tetragonal MoAg7 in I4/mmm by LDA (remark: not the ground state) -> density of states within about 0.4 eV of the Fermi level 0.673 states/eV per atom, largest spin moment on one atom 2.313 μB
hexagonal Bi2Si3O9 in P6_3/m, (10-10) biaxial strain, ε = +0.75% by r2SCAN -> mean electron mass 0.83 m_e
Ba2NiAl in R3m by PBEsol -> computed band gap 0.00 eV
trigonal Ti3SbO2 in P-3m1 by PBEsol -> volume 12.6 Å³/atom
Mn3Al in P63/mmc by SevenNet-0 (machine-learned potential) (remark: not the ground state) -> volume 11.9 Å³/atom
NaN3 in C2/m by LDA -> computed band gap 4.15 eV
monoclinic HfZr2VN4 in C2, spins antiparallel between neighbouring (110) planes by HISS -> volume 11.4 Å³/atom
GaSbO4 in P2/c by PBEsol -> mean electron mass 0.19 m_e